Calculated properties

When monoclinic Li2MnZrS4 in P2/m is calculated with r2SCAN shifted to the HSE06 gap, the refractive index (589 nm, nearly ⊥ ab plane) is 2.69, the n_b(589 nm) is 3.17 and the RI at 589 nm (vibration direction 9° from a) is 3.45. When tetragonal InGaMoO6 in P42nm is calculated with r2SCAN shifted to the HSE06 gap, the n_o(589 nm) is 2.48 and the n (E ∥ c, λ = 589 nm) is 2.52. When monoclinic CsRbSiTe2Se in C2/m is calculated with r2SCAN+rVV10 shifted to the HSE06 gap, the n_b(589 nm) is 2.09, the n at 589 nm along the indicatrix axis 62° from the crystallographic c axis is 2.30 and the RI at 589 nm (vibration direction 24° from a) is 2.38. When monoclinic PbCo(SO4)2 in C2/m is calculated with r2SCAN+U shifted to the HSE06 gap, the refractive index at 589 nm for light polarized along a is 1.75, the n_b(589 nm) is 1.76 and the RI (λ = 589 nm, ⊥ ab plane) is 1.80. When hexagonal Tl3OAt in P63/mmc is calculated with r2SCAN+rVV10 shifted to the HSE06 gap, the n_o(589 nm) is 3.69 and the n (E ∥ c, λ = 589 nm) is 3.28. When trigonal Zn2PdF6 in P-31m is calculated with r2SCAN shifted to the HSE06 gap, the n_o(589 nm) is 1.64 and the n (E ∥ c, λ = 589 nm) is 1.63. When triclinic C6H3KN8O9 in P-1 is calculated with r2SCAN+rVV10 shifted to the HSE06 gap, the real part of the refractive index at 589 nm with the electric field 37° off the b axis is 1.64, the n at 589 nm along the indicatrix axis 45° from the crystallographic c axis is 2.04 and the RI at 589 nm (vibration direction 49° from a) is 2.18. We ran r2SCAN shifted to the HSE06 gap on trigonal AcCdIO6 in P312 and found that its n_o(589 nm) is 1.90 and its n (E ∥ c, λ = 589 nm) is 1.87. We ran r2SCAN+rVV10 shifted to the HSE06 gap on RbAg2PSe4 in I-42m and found that its n_o(589 nm) is 2.86 and its n (E ∥ c, λ = 589 nm) is 2.62. When trigonal KPbMoF6 in P-31c is calculated with r2SCAN+U shifted to the HSE06 gap, the n_o(589 nm) is 1.65 and the n (E ∥ c, λ = 589 nm) is 1.59. When Sr2MnHfO6 in P4/mmm is calculated with r2SCAN+U shifted to the HSE06 gap, the n_o(589 nm) is 2.95 and the n (E ∥ c, λ = 589 nm) is 2.33. When triclinic C12H11BrO4S in P-1 is calculated with r2SCAN+rVV10 shifted to the HSE06 gap, the real part of the refractive index at 589 nm with the electric field 54° off the b axis is 1.61, the n at 589 nm along the indicatrix axis 31° from the crystallographic c axis is 1.82 and the RI at 589 nm (vibration direction 26° from a) is 1.97. We ran r2SCAN+rVV10 shifted to the HSE06 gap on Cs2TcIBr5 in I4mm and found that its n_o(589 nm) is 2.22 and its n (E ∥ c, λ = 589 nm) is 2.37. When LiCeTeSe in R3m is calculated with r2SCAN+rVV10 shifted to the HSE06 gap, the n_o(589 nm) is 2.65 and the n (E ∥ c, λ = 589 nm) is 2.54. We ran r2SCAN shifted to the HSE06 gap on rhombohedral Zn3InGaO6 in R3m and found that its n_o(589 nm) is 1.98 and its n (E ∥ c, λ = 589 nm) is 1.97. We ran r2SCAN shifted to the HSE06 gap on BaBeUS4 in P21/m and found that its RI (λ = 589 nm, ⊥ ab plane) is 2.60, its refractive index at 589 nm for light polarized along a is 2.72 and its n_b(589 nm) is 2.91. We ran r2SCAN+U shifted to the HSE06 gap on orthorhombic FeTaO4 in Cmmm and found that its refractive index at 589 nm for light polarized along a is 2.44, its n_b(589 nm) is 2.21 and its n (E ∥ c, λ = 589 nm) is 2.43. We ran r2SCAN+rVV10 shifted to the HSE06 gap on monoclinic RbTlNbBr6 in C2/c and found that its RI at 589 nm (vibration direction 30° from a) is 1.89, its n at 589 nm along the indicatrix axis 29° from the crystallographic c axis is 1.96 and its n_b(589 nm) is 2.02. We ran r2SCAN shifted to the HSE06 gap on triclinic AuSc3O6 in P-1 and found that its RI at 589 nm (vibration direction 34° from a) is 2.08, its n at 589 nm along the indicatrix axis 22° from the crystallographic c axis is 2.32 and its n(589 nm, E nearly ⊥ ac) is 2.43. We ran r2SCAN+rVV10 shifted to the HSE06 gap on monoclinic Na2Sc2NpSe6 in C2/m and found that its RI (λ = 589 nm, ⊥ ab plane) is 2.43, its n_b(589 nm) is 2.82 and its refractive index at 589 nm for light polarized along a is 2.83. When monoclinic CsAuSnS3 in C2/m is calculated with r2SCAN+rVV10 shifted to the HSE06 gap, the RI at 589 nm (vibration direction 7° from a) is 2.23, the refractive index (589 nm, nearly ⊥ ab plane) is 2.43 and the n_b(589 nm) is 2.49. We ran r2SCAN+rVV10 shifted to the HSE06 gap on Rb4Sc3PuTe8 in R-3m and found that its n_o(589 nm) is 3.21 and its n (E ∥ c, λ = 589 nm) is 2.63. When orthorhombic KSr2Cd2Sb3 in Pnma is calculated with r2SCAN+rVV10 shifted to the HSE06 gap, the refractive index at 589 nm for light polarized along a is 3.89, the n_b(589 nm) is 3.94 and the n (E ∥ c, λ = 589 nm) is 3.99. When FeZrBr6 in C2/c is calculated with r2SCAN+U+rVV10 shifted to the HSE06 gap, the n at 589 nm along the indicatrix axis 16° from the crystallographic c axis is 2.17, the RI at 589 nm (vibration direction 16° from a) is 2.23 and the n_b(589 nm) is 2.23.